{"compound": "AuAl2", "space_group": "Fm-3m", "system": "free-standing 1.73 nm thick (111) film, 15 atomic layers, both faces Al-terminated and cut 0.87 Å above the next Au layer, 300 K, current along [10-1]", "method": "PBEsol on rescaled r²SCAN geometries", "remark": "not checked against measurements", "ballistic electrical conductance per unit transverse length [G₀/nm]": 13.7, "Sharvin conductance per unit area [×10¹⁵ S/m²]": 0.613, "area-normalized ballistic conductance relative to bulk": 0.854, "σ/σ_bulk (same constant τ)": 0.694}
{"compound": "hafnium nitride", "space_group": "No. 225", "system": "freestanding 0.68 nm thick membrane with (100) surface orientation, made, conduction along [001] at 300 K, 3 atomic planes thick", "method": "RPBE on rescaled r²SCAN geometries", "remark": "not checked against measurements", "Sharvin conductance per width GSh/W at a Fermi-level offset of -0.2 eV [G₀/nm]": 6.14, "Sharvin conductance per width GSh/W at a Fermi-level offset of -0.1 eV [G₀/nm]": 6.67, "Sharvin conductance per width GSh/W at a Fermi-level offset of +0.1 eV [G₀/nm]": 8.50, "Sharvin conductance per width GSh/W at a Fermi-level offset of +0.2 eV [G₀/nm]": 8.50}
{"compound": "TaAs", "space_group": "I41md", "system": "free-standing 4.1 nm thick (001) film, 28 atomic layers, unlike faces with the top one Ta-terminated, 300 K, current along the less conductive in-plane <100> axis", "method": "PBEsol on rescaled r²SCAN geometries", "remark": "not checked against measurements; the relaxation wasn't fully converged", "ballistic electrical conductance per unit transverse length [G₀/nm]": 9.61, "Sharvin conductance per unit area [×10¹⁵ S/m²]": 0.183, "area-normalized ballistic conductance relative to bulk": 4.50, "σ/σ_bulk (same constant τ)": 3.35, "percentage of ballistic conductance carried by majority-spin electrons [%]": 52}
{"compound": "titanium disilicide", "space_group": "No. 70", "system": "freestanding 1.24 nm thick membrane with (111) surface orientation, made, cell setting a shortest and c longest, 20 layers thick, Si termination top and bottom with the cut 0.28 Å above the next Si layer, ordered adsorbed N at 4.4 nm⁻² on the top side only, 300 K, current flowing along [10-1]", "method": "DFT (r2SCAN)", "remark": "not checked against measurements", "Sharvin conductance per width GSh/W at a Fermi-level offset of -0.2 eV [G₀/nm]": 6.19, "Sharvin conductance per width GSh/W at a Fermi-level offset of -0.1 eV [G₀/nm]": 6.35, "Sharvin conductance per width GSh/W at a Fermi-level offset of +0.1 eV [G₀/nm]": 5.07, "Sharvin conductance per width GSh/W at a Fermi-level offset of +0.2 eV [G₀/nm]": 4.83}